Calculated properties

We ran ωB97X-D3(BJ) on gaseous PMe2(NEtMe)⁺ (doublet, cation of: (ethylmethylamino)dimethylphosphine) and found that its P Hirshfeld charge is 0.40 e, its Hirshfeld group charge of each methyl ligand is 0.13 e, its sum of Hirshfeld atomic charges over the ethylmethylamido ligand is 0.33 e, its net Hirshfeld spin population at the P site is 0.49, its Hirshfeld spin population of each methyl group bound to the central atom is 0.07 and its Hirshfeld fragment spin of the N-ethyl-N-methylamido moiety is 0.35. When iron segregated at the Mo(001)∥TiN(001) coincidence interface (one solute per 0.79 nm² of interface, lattice-matched at 8:9 surface cells with a 45° twist, mismatch strain of -0.7% and -0.7% taken up by TiN) is calculated with DFT-r2SCAN (remark: not checked against measurements; an idealized interface, with no sites tried inside the TiN), the surface segregation energy, substitutional solute in bulk Mo to the TiN fracture surface, negative if bound is 1.79 eV. We ran PBEsol on r2SCAN geometries on vacancy-assisted lanthanum migration in TaN [P-62m] (occupying the Ta lattice site, associated with a missing Ta atom) (remark: not checked against measurements; a structure wasn't relaxed in its final electronic state; activation energies built on it missed their lab check) and found that its diffusion barrier along [001] is 5.51 eV, its upper limit on the migration energy for diffusion in all three dimensions is 5.97 eV and its energy of the highest solute–vacancy exchange transition state above the lowest-energy solute–vacancy pair is 4.84 eV. We ran DD-PBE0 on r2SCAN geometries on an interstitial Ta atom in OSG (SiCOH) with two methyl groups per three Si atoms (Fermi energy at midgap) (remark: not checked against measurements; the glass is a bond-switching model; a higher charge may be more stable) and found that its thermodynamically stable charge state is 1 e. We ran HISS on a near-interface Si vacancy in SiO2/Si0.5Ge0.5(001) with the Si0.5Ge0.5 strained to match Si (2.2 Å from interface 1 toward the Si0.5Ge0.5 interior, site neighbours 2 Ge + 2 Si, Fermi level at the valence-band edge of Si0.5Ge0.5, relative to elemental Si) (remark: one site in one model; not converged with the cell's size; not checked against measurements) and found that its defect formation energy in charge state 0 is 2.32 eV. We ran DFT-r2SCAN on an In atom (bonded to 6 O; 3.64 Å from the defect) at an O vacancy holding two H (charge +2; as one H on metal and a hydroxyl; the missing O was bonded to 3 In; nearest metals In at 2.2 Å, In at 2.3 Å, In at 2.4 Å, In at 3.2 Å and In at 3.2 Å) in amorphous In2O3 (remark: not checked against measurements; a learned potential made the glass; without the cell's charged background, about 0.2 eV higher per unit of positive charge; with the core hole its sign may differ) and found that its In 1s binding energy shift in the initial-state approximation, relative to the In mean in the pristine film is 0.16 eV and its initial-state In 1s core-level binding energy shift relative to the same atom in the defect-free structure is 0.05 eV. We ran DFT-HSE06 on a substitutional niobium impurity at the tantalum site in LiNbO3-type LiTaO3 and found that its d_min(Nb–O), q = +3 is 1.82 Å, its magnitude of the Nb displacement from its lattice site for defect charge +3 is 0.43 Å, its d_min(Nb–O), q = 0 is 1.89 Å, its magnitude of the Nb displacement from its lattice site for defect charge 0 is 0.02 Å, its d_min(Nb–O), q = -1 is 1.90 Å and its magnitude of the Nb displacement from its lattice site for defect charge -1 is 0.06 Å. We ran HSE06-D3(BJ)//r2SCAN+rVV10 on the reaction Ga* + F* + NH3(g) → Ga(NH2)* + HF(g) at a top Ga atom (originally bonded to 5 F) on GaF3(01-12) surface at its five-coordinated site (A = 2.01 nm² per surface cell) (remark: not checked against measurements) and found that its ΔE_uptake of the ligand is -0.49 eV. We ran r2SCAN on HSE06 geometries on a substitutional osmium impurity at the aluminum site in 2H-AlN (charge 0, spin 1/2, about Cs symmetry, nucleus: Al with 4 N at 1.85 to 1.89 Å, 3.26 Å from the atom with the most spin, mean of 2 alike) and found that its ²⁷Al CQ is -2.38 MHz and its Voronoi atomic spin population ρ is 0.019 electrons. We ran r2SCAN-D4/SMD//B3LYP-D4 on the aqueous cleavage of the Si-B bond of SiH2(OH)-BH3⁻ (a cluster model of boron-doped silicon) by HF with H3O⁺ (adduct-free direct pathway, 1 M etchant as a preformed complex, 3 added explicit waters) (remark: this method missed its lab check; the change with temperature is unreliable) and found that its log10(k_Eyring/s⁻¹) per bond at 80 °C with 1 mol/L pre-associated etchant is 4.0. We ran r2SCAN+rVV10 on the etch step *Al + *OH + HBr(g) → *Al-Br + H2O(g) (HBr turning OH into H2O) on hydroxylated α-Al2O3(0001) slab with a terminal OH density of 5.1 nm⁻² and a bridging OH density of 5.1 nm⁻² (1.37 nm² slab model) (remark: other bonds change too; the saddle covers only a later part of the step; so low a frequency is only rough) and found that its lower limit of the transition-state imaginary vibrational frequency is 71 cm^-1. We ran rev-vdW-DF2//r2SCAN+rVV10 on the reaction Al(C2H5)* + 2 F* → Al vacancy + AlF2(C2H5)(g) at a top Al atom (originally bonded to 5 F) on (11-20)-oriented α-AlF3 (A = 1.39 nm² per surface cell) (remark: not checked against measurements) and found that its ΔE_des of the etch product is 3.51 eV. When Si diffusion along the coincidence interface of Cu(111) with bcc Ta(110) (coincidence lattice with 14:10 surface cells, θ = 10.2°, ε(Ta) = 3.1%, -2.7%) is calculated with RPBE (remark: the same calculation in r2SCAN missed its lab check; an idealized interface; may depend on the cell's width), the diffusion activation energy along [-101], including any defect formation is 1.32 eV, the diffusion activation energy along [1-21], including any defect formation is 1.32 eV, the activation energy in the easiest direction minus the bulk value is -0.24 eV and the difference between grain-boundary and bulk activation energies plus segregation energy (lowest-barrier direction) is -0.57 eV. When gaseous Ni(EtCp)H (name: (ethylcyclopentadienyl)hydridonickel) is calculated with CCSD(T)//ωB97X-D3(BJ) (remark: not checked against measurements), the vertical IE is 8.05 eV, the adiabatic electron affinity (AEA) is 1.28 eV and the vertical detachment energy of the anion is 1.72 eV. When Ga_As point defect close to the Al2O3/GaAs(001) interface, As-terminated on the GaAs side (1.5 Å into the GaAs from interface 2, the lower As-terminated (001) face of GaAs against Al2O3, at a site bonded to 1 Al + 1 As + 2 Ga) is calculated with DFT-HSE06 (remark: one site in one model), the spin-only total magnetic moment of the supercell, charge state -2 is 0.00 Bohr magnetons, the length of the shortest bond formed by the Ga atom, with Ga, in the -2 charge state is 2.448 Å and the IAO-based partial atomic charge on Ga at total charge -2 is -0.36 e. We ran DFT-HSE06 on a defect pair of a substitutional tungsten impurity at the hafnium site and an oxygen vacancy in monoclinic HfO2 (charge -1, spin 3/2, on the O site with 3 Hf at a mean 2.08 Å, about C1 symmetry, nucleus: Hf with 7 O at 2.07 to 2.27 Å, 3.51 Å from the atom with the most spin) (remark: hardly checked against measurements for such a metal; the isotropic part lacks core polarization) and found that its Hf-177 isotropic HFCC is 3.81 MHz and its ¹⁷⁷Hf anisotropic hyperfine parameter b (A∥ = a + 2b) is 0.31 MHz. We ran r2SCAN+rVV10 on a 6-atom Mn cluster on bare ZrN(100) (unreacted with the surface) (remark: this method missed its lab check) and found that its ΔE(upright or heaped − flat-lying) is -0.08 eV. We ran PBEsol ΔSCF on HSE06 geometries on an O atom (bonded to 2 Ga at 1.85 to 1.89 Å and 1 Zn at 2.05 Å; 4.7 Å from the defect's centre; 1.0 Å into the amorphous InGa3Zn2O8 from the interface) at N on O's site with added H (charge 0; 1.0 Å into the amorphous InGa3Zn2O8 from the interface) in a stack of a-Al2O3/a-InGa3Zn2O8 stack (remark: atoms' shifts narrowly missed their lab check; one small model of the interface) and found that its ΔBE(O 1s) vs. the interior mean of defect-free amorphous InGa3Zn2O8 is -0.15 eV, its O 1s core-level shift in the initial-state approximation, relative to the average for atoms inside the amorphous InGa3Zn2O8 in the absence of the defect is -0.28 eV and its final-state term in ΔEB(O 1s), taking the interior mean of the defect-free amorphous InGa3Zn2O8 as zero is 0.13 eV. We ran DFT-r2SCAN on manganese diffusion in the Ru lattice (remark: this method missed its lab check) and found that its migration barrier of the Mn_Ru–V_Ru complex is 2.22 eV. When a defect pair of a substitutional fluorine impurity at the oxygen site and a substitutional nitrogen impurity at the oxygen site in rutile SnO2 (charge +1, spin 1/2, about C2v symmetry, nucleus: O with 3 Sn at 2.07 Å, 2.94 Å from the atom with the most spin, mean of 4 alike) is calculated with r2SCAN on HSE06 geometries, the quadrupolar coupling constant χ of oxygen-17 is 6.12 MHz and the Voronoi atomic spin population ρ is 0.008 electrons. When the CoSi2(001)/Pca2_1-HfO2(001)/CoSi2(001) junction in short circuit with Co termination of both electrodes (8 cation planes thick, fluorite-type CoSi2 strained to fit the film, abrupt single-domain model, polarization counted from cubic fluorite, polarized from bottom to top, with one O moved from the film's outermost layer into the electrode at the bottom interface, one per 52 Å², neutral cell, planes counted from the interface that the polarization points away from) is calculated with r2SCAN+rVV10 (remark: not checked against measurements; the electrode is strained by up to 5.6%), the Bader charge averaged over the cations in cation plane 7 is 2.66 e and the Bader charge averaged over the cations in cation plane 8 is 2.40 e. We ran dielectric-dependent range-separated hybrid r2SCAN on an adatom of Sc on free-standing monolayer 2H-MoSe2 (remark: the same atoms are lower as another defect; such values missed their lab check) and found that its E(+/0) - E_VBM is 1.65 eV, its E_CBM - E(+/0) is 0.79 eV, its ε(+1/0) − E_vac is -4.33 eV, its E(0/−) - E_VBM is 2.14 eV, its E_CBM - E(0/−) is 0.30 eV and its ε(0/-1) − E_vac is -3.85 eV. When the surface reaction Al(CH3)2Cl(a) → Al(CH3)Cl(a) + CH3(a) on Al-terminated Al3Ta(110) with Cl preadsorbed at 8.6 atoms nm⁻² (lateral cell area: 1.4 nm²) is calculated with harmonic transition-state theory on rev-vdW-DF2 (remark: this method missed its lab check on clean surfaces' barriers; the surface itself rearranges; an adsorbed state may be short-lived; the layer has a lower arrangement that the search missed; may include a further rebuilding of the surface; no saddle, and the path may rise further; may be too fast, as any rise to the separated fragments isn't counted; the reactant is unbound in this method, so this means little), the log10(kf/s⁻¹) at 200 °C is 11.9, the log10(kf/s⁻¹) at 300 °C is 12.0 and the log10(kf/s⁻¹) at 400 °C is 12.1. When a defect pair of a substitutional aluminum impurity at the magnesium site and a substitutional lithium impurity at the magnesium site in periclase (MgO) (ground-state structure at each charge state q) is calculated with DFT-HSE06 (remark: not checked against measurements), the defect relaxation volume for q = 0 is -4.8 Å3, the lowest (most negative or least positive) strain derivative of the formation energy among defect orientations, (001) biaxial tension, q = 0 is 66 meV/%, the maximum dE_f/dε over defect orientations for biaxial tensile strain in the (001) plane, charge state 0 is 75 meV/%, the rate of change of the formation energy with uniaxial-stress tensile strain along [110], q = 0, lowest value over orientations is 30 meV/% and the dE_f/dε for uniaxial stress ∥ [110] (ε > 0 in tension, q = 0, max. over orientations) is 41 meV/%.